DFT results

Compound; Space group; Case; Functional; Remark; Result
GaAl5As3P3; Pmm2; -; GFN1-xTB (tight binding); -; "isotropic aggregate V_P 5.818 km s⁻¹; polycrystalline shear wave velocity 3.164 km s⁻¹; elastic-constant Debye temperature T_D 377.0 K"
Rb2GeSe3; C2/m; I atom occupying a Se lattice site (site 1 of 3), 16.7% I; PBE; doubtful; theoretical widest band gap in the vicinity of the Fermi level 0.587 eV
intermetallic Lu3Pt3In2Sn; Amm2; -; PBE; doubtful: the cell and its end members may not have kept one structure; ΔH_mix relative to LuPtSn (P-62m) and LuPtIn (P-62m) -6.288 meV atom⁻¹
BiSbTe3; Cm; sheet, 1 layer; LDA; -; electron affinity 4.32 eV